reaction Si₂H₆* + I* → SiH₃SiH₂* + HI* on Si-terminated NbSi₂(10-12) precovered with 5.2 I per nm², surface cell area 1.53 nm² | rev-vdW-DF2 (remark: this method missed its lab check on clean surfaces' barriers; the layer rearranges into a higher form than its reference, and a lower one may exist; the barrier may be too high, as the path starts above the reactants' lowest state) | E_a,rev (from separately adsorbed products): 2.74 eV
β-Si3N4(0001) with 6.0 NH2 and 6.0 NH per nm², band of the rock of NH2 bonded to Si (one mode per cell) at the reacting site after the step N-H* + HfCl4 → N-HfCl3* + HCl, 1.5 nm² cell | rev-vdW-DF2 (remark: such values missed their lab check in r2SCAN+rVV10; the product may have lower forms; less sure, as it couples to atoms that were held) | harmonic wavenumber: 800 cm⁻¹
Mg_Hf in the TiN(001)/m-HfO₂(010)/TiN(001) stack with 7.5 excess O per nm², 7-fold O-coordinated site in m-HfO₂, 3.1 Å from the electrode's outermost plane at interface 1, 9.4×10¹³ cm⁻² | PBEsol (remark: one site in one model; includes a wider rearrangement of the stack; not checked against measurements) | formation energy at the electrode's Fermi level against hcp Mg and hcp Hf: 3.38 eV
bare (110)-oriented GaSb substrate, etch step *SbH + HBr(g) → Br (on 1 Ga) + *SbH-H (HBr splitting its H-Br bond; once the site has reacted with 1 HBr), 1.58 nm² surface cell | RPBE//r²SCAN+rVV10 (remark: not checked against measurements; a barrierless path may exist) | activation barrier relative to the adsorbed reactants: 0.58 eV | E_TS (relative to separated reactants): 0.40 eV | E_a,rev: 0.53 eV
amorphous InZnO_x (In/Zn = 1/3), Zn atom (bonded to 4 O at 1.95 to 2.00 Å) (the higher in coupling of 2 such), defect-free quenched configuration #7 | LAK on r²SCAN geometries (remark: such values missed their lab check; a learned potential made the glass) | ⁶⁷Zn quadrupole coupling C_Q (eQV_zz/h): 17.4 MHz
sapphire (aluminum(III) oxide), point defect Agᵢ, charge +2, spin 1/2, about Ci symmetry, nucleus: Ag with 6 O at 2.07 to 2.18 Å and 2 Al at 2.30 Å, part of the defect and with the most spin | DD-PBE0 on HSE06 geometries (remark: transition-metal guests' couplings missed their lab check; the orbital term is left out, and may be large) | b(¹⁰⁷Ag) (A∥ = a + 2b): 33.8 MHz
C-type yttrium sesquioxide, point defect Fe_Y, Y site, CN = 6 (O), d_avg = 2.28 Å, M = 4 μB (q = -1), 3 μB (q = -2), metastable at q = -1 | HSE06 | generalized coordinate change ΔQ, charge states -1/-2: 3.57 amu^½ Å | maximum ionic displacement between the -1 and -2 charge states: 0.38 Å
wurtzite CdSe (P6₃mc) with an Al-for-Cd substitution of 6.25%, 1.1×10²¹ per cm³, ordered neutral dopants, r2SCAN+rVV10 lattice parameters of the pristine host, spin-orbit coupling neglected | LAK on r²SCAN geometries (remark: the same calculation in HSE06 missed its lab check) | optical effective mass for E ∥ c (pure host, rigid bands, equal electron count): 0.451 m₀ | in-plane (⊥ c) electron optical mass for the rigid-band host at equal carrier concentration: 0.482 m₀
Si vacancy with added H near the interface of SiO2 on Si0.75Ge0.25(001) strained to Si, distance from interface 1 into the Si₀.₇₅Ge₀.₂₅: 3.5 Å | HSE06 (remark: one site in one model; a nearby site is lower; a lower state of another sort isn't counted; includes a wider rearrangement of the stack; the defect moves or rebonds away from this site; not checked against measurements) | H binding energy (positive if bound) relative to interstitial H 8.3 Å into Si₀.₇₅Ge₀.₂₅, Fermi level at the Si₀.₇₅Ge₀.₂₅ VBM: 2.43 eV | binding energy (bound if positive) versus interstitial H at a depth of 8.3 Å in Si₀.₇₅Ge₀.₂₅, Fermi energy at mid-gap of Si₀.₇₅Ge₀.₂₅: 2.98 eV
amorphous InGaO_x (In/Ga = 1/2), Ga atom (bonded to 4 O; 3.48 Å from the defect) at an O vacancy (charge +2; the missing O was bonded to 1 In and 3 Ga; nearest metals Ga at 1.8 Å, Ga at 2.3 Å, In at 2.8 Å, Ga at 3.2 Å and Ga at 3.5 Å) | r²SCAN (remark: not checked against measurements; a learned potential made the glass; without the cell's charged background, about 0.2 eV higher per unit of positive charge; with the core hole its sign may differ) | Ga 1s XPS binding energy shift (initial-state approximation) referenced to the mean of all Ga sites in the defect-free film: 0.01 eV | Ga 1s binding energy shift without final-state effects, relative to the same atom in the absence of the defect: -0.20 eV
amorphous oxide with a metal composition of In:Ga:Zn = 5:1:3, O atom (bonded to 2 In and 2 Zn; to 2 In and 1 Zn without the defect; 3.43 Å from the defect) at interstitial H (charge -1; as a hydroxyl; nearest metals Zn at 2.5 Å, Zn at 2.8 Å, In at 2.8 Å, In at 2.8 Å and Zn at 2.8 Å) | LAK on r²SCAN geometries (remark: such values missed their lab check; a learned potential made the glass; it may ionize in a larger cell; metals trap two of the electrons, and in HSE06 such forms are almost never as stable as charge +1; includes a lasting rearrangement of the glass) | ¹⁷O NMR quadrupolar coupling parameter C_Q: -3.36 MHz
cuprite red copper oxide, Zn_Cu-Hᵢ associate, charge 0, C1 but nearly Cs symmetry, local vibrational mode: the highest of 3, mainly a stretch of Zn-H | r²SCAN (remark: the structure may be metastable in r2SCAN) | Δω_harm (H→D at the defect): -452.3 cm⁻¹ | harmonic H/D frequency ratio with the defect's H replaced by D: 1.403
amorphous GaZnO_x (Ga/Zn = 5/1), Ga atom (bonded to 4 O at 1.81 to 1.86 Å) (the 2nd highest in coupling of 3 such), defect-free quenched configuration #8 | LAK on r²SCAN geometries (remark: such values missed their lab check; a learned potential made the glass) | ⁷¹Ga quadrupolar coupling constant C_Q: 10.0 MHz
TiSi₂(111) surface reaction SiH₃CH₃* → SiH₂CH₃* + H* (C54 structure, Si-terminated slab, 10.3 at./nm² of preadsorbed Cl), surface cell area 1.36 nm² | rev-vdW-DF2 (remark: the layer has a lower arrangement that the search missed; the barrier may be too high, as the path starts above the reactants' lowest state; the surface itself rearranges; counts from the reactant's rearranged layer; the top may be too high, as its layer is in a higher form than the reactant's; may include a further rebuilding of the surface) | Si-H bond length in the transition state (breaking bond): 2.08 Å | magnitude of the imaginary vibrational wavenumber at the saddle point, slab kept rigid: 729 cm⁻¹ | transition-state net Bader charge of the adsorbate: -0.20 e | zero-point energy correction to the forward activation energy: -0.04 eV
wolfram (Pm-3n), dissolved Os | r²SCAN (remark: this method missed its lab check on differences between solutes) | equilibrium activation enthalpy of vacancy-assisted diffusion, with its most stable site as the zero of energy: 7.19 eV
a-Ga₂O₃, O atom (bonded to 3 Ga; 2.57 Å from the defect) at interstitial H (charge -1; as a hydroxyl; nearest metals Ga at 2.5 Å, Ga at 2.6 Å, Ga at 2.9 Å, Ga at 3.2 Å and Ga at 3.2 Å) | LAK on r²SCAN geometries (remark: such values missed their lab check; a learned potential made the glass; it may ionize in a larger cell; metals trap two of the electrons) | ¹⁷O NMR quadrupolar coupling parameter C_Q: 5.12 MHz